Computed values

alpha-tin(II) oxide, O-site F adjacent to interstitial H, charge +2, atom: Sn with 3 O at 2.11 to 2.33 Å and 1 F at 2.48 Å, 2.5 Å from the defect
functional: r2SCAN ΔSCF
remark: such values missed their lab check, which had only other elements
core-level Sn 3d binding-energy shift (relative to the perfect crystal): 0.58 eV
initial-state part of the Sn 3d shift (relative to the perfect crystal): 0.67 eV
final-state (screening) part of the Sn 3d shift (relative to the perfect crystal): -0.09 eV

monoclinic hafnium(IV) oxide, Hf-site Sn adjacent to interstitial Li, charge -1, atom: Sn with 7 O at 2.07 to 2.66 Å and 1 Li at 2.65 Å, part of the defect
functional: r2SCAN ΔSCF
remark: such values missed their lab check, which had only other elements
core-level Sn 3d binding-energy shift (relative to Sn on Hf's site at charge 0): -2.15 eV
initial-state part of the Sn 3d shift (relative to Sn on Hf's site at charge 0): -1.97 eV
final-state (screening) part of the Sn 3d shift (relative to Sn on Hf's site at charge 0): -0.18 eV

GaN (gallium mononitride), Ga-site Ca adjacent to Ga-site Sn, charge 0, atom: Sn with 4 N at 2.00 to 2.06 Å, part of the defect
functional: HSE06 ΔSCF on r2SCAN geometries
remark: such values missed their lab check, which had only other elements
core-level Sn 3d binding-energy shift (relative to Sn on Ga's site at charge +1): -0.49 eV